Calculated properties

niobium arsenide (#109) was studied in r2SCAN, where its light transmittance τv of a layer of thickness 10 nm under daylight illumination equals 23 %, its Q_LSP (−ε′/ε″) at 633 nm equals 0.00, its optical reflectivity at a wavelength of 633 nm equals 51 %, its polarised reflectance contrast ΔR at 633 nm equals 2 points, its imaginary part of the interband dielectric function averaged over 800–2500 nm equals 26.9 and its volume-normalized absorption cross-section of a small spherical particle in water, averaged over λ = 700–1350 nm equals 3.9 μm² per μm³.
Within r²SCAN+D4, zirconium tritelluride (#63) is found to have a light transmittance τv of a layer of thickness 10 nm under daylight illumination of 25 %, an energy width of the hyperbolic regime of 0.70 eV, a chroma C* of 6, a L* colour parameter of 76, an a* (+ red, − green) of -4 and a yellowness (b*) of 4.
Within r2SCAN, tungsten beryllium carbide (W2Be2C3) (#194) is found to have a light transmittance τv of a layer of thickness 10 nm under daylight illumination of 35 %, a Q_LSP (−ε′/ε″) at 633 nm of 0.00, an optical reflectivity at a wavelength of 633 nm of 42 % and a polarised reflectance contrast ΔR at 633 nm of 6 points.
Within r2SCAN, Sr3Pd (Pnma) is found to have a light transmittance τv of a layer of thickness 10 nm under daylight illumination of 52 %.
Pb4Bi2Te (R-3m) was studied in r2SCAN, where its light transmittance τv of a layer of thickness 10 nm under daylight illumination equals 12 %, its Q_LSP (−ε′/ε″) at 350 nm equals 2.54, its optical reflectivity at a wavelength of 350 nm equals 80 % and its polarised reflectance contrast ΔR at 350 nm equals 3 points.
Sr2LaO3 (R-3m) was studied in r²SCAN+rVV10, where its light transmittance τv of a layer of thickness 10 nm under daylight illumination equals 84 %, its Q_LSP (−ε′/ε″) at 633 nm equals 0.00, its optical reflectivity at a wavelength of 633 nm equals 9 %, its polarised reflectance contrast ΔR at 633 nm equals 12 points, its imaginary part of the interband dielectric function averaged over 800–2500 nm equals 4.0 and its volume-normalized absorption cross-section of a small spherical particle in water, averaged over λ = 700–1350 nm equals 9.9 μm² per μm³.
Within r2SCAN, U2Fe2C3 (C2/m) is found to have a light transmittance τv of a layer of thickness 10 nm under daylight illumination of 22 %, a Q_LSP (−ε′/ε″) at 633 nm of 0.04, an optical reflectivity at a wavelength of 633 nm of 58 %, a polarised reflectance contrast ΔR at 633 nm of 6 points, an imaginary part of the interband dielectric function averaged over 800–2500 nm of 46.4 and a volume-normalized absorption cross-section of a small spherical particle in water, averaged over λ = 700–1350 nm of 3.6 μm² per μm³.
chromium dioxide (#62) was studied in r2SCAN, where its light transmittance τv of a layer of thickness 10 nm under daylight illumination equals 84 %, its Q_LSP (−ε′/ε″) at 633 nm equals 0.00, its optical reflectivity at a wavelength of 633 nm equals 11 %, its polarised reflectance contrast ΔR at 633 nm equals 6 points and its redness minus yellowness (a* − b*) equals 17.
Pu2C3-type yttrium sesquicarbide was studied in r2SCAN, where its light transmittance τv of a layer of thickness 10 nm under daylight illumination equals 48 %, its Q_LSP (−ε′/ε″) at 633 nm equals 0.97, its optical reflectivity at a wavelength of 633 nm equals 67 % and its polarised reflectance contrast ΔR at 633 nm equals 0 points.
Within r²SCAN+rVV10, Ag2Sn2Te3 (P21/c) is found to have a light transmittance τv of a layer of thickness 10 nm under daylight illumination of 21 %, a Q_LSP (−ε′/ε″) at 633 nm of 0.00, an optical reflectivity at a wavelength of 633 nm of 52 %, a polarised reflectance contrast ΔR at 633 nm of 10 points and a redness minus yellowness (a* − b*) of 3.0.
Within r²SCAN+rVV10, AgCuHgGeSe4 (#82) is found to have a light transmittance τv of a layer of thickness 10 nm under daylight illumination of 57 %, a Q_LSP (−ε′/ε″) at 1064 nm of 0.00, an optical reflectivity at a wavelength of 1064 nm of 34 % and a polarised reflectance contrast ΔR at 1064 nm of 1 points.
lithium tin antimonide (LiSnSb) (#129) was studied in r2SCAN, where its light transmittance τv of a layer of thickness 10 nm under daylight illumination equals 17 %, its Q_LSP (−ε′/ε″) at 300 nm equals 0.63, its optical reflectivity at a wavelength of 300 nm equals 49 % and its polarised reflectance contrast ΔR at 300 nm equals 7 points.